r²SCAN+rVV10 predicts that Y6ZnTe5 (C2/m, No. 12) has an electrons per atom (filled shells, Te 5p) of 4.6 and a band centre from the Fermi level (filled shells, Te 5p) of -4.30 eV.
r2SCAN predicts that Ca2Mg3Au2Al (Cm, No. 8) has a shear modulus of 22.4 GPa, a Young's modulus of 58.5 GPa, a Poisson ratio of 0.31, a density of 5.21 g/cm³, a hydrostatic bulk modulus of 50.2 GPa and a universal anisotropy index of 2.1.